{"formula": "a free-standing (001) film of 6 cation layers cut from polar orthorhombic (Pca21) HfO2", "case": "polar axis c, 1×2 cell, with 2 × (OH⁻ added on the positive face and H⁺ added on the negative face), doped with 1 Ca for Hf and 1 O vacancy per 52 Å² cell, dopants in the middle layers", "xc": "LDA on r2SCAN+rVV10 geometries", "remark": "not checked against measurements", "solution energy (taking up rock-salt CaO and giving off monoclinic HfO2) [eV per Ca]": -0.083}